Q: What does LDA give for tetragonal Al2 Ru5 Ta2 Ti1 [P4/mmm]?
A: The formation energy from the elements is -0.62 eV per atom.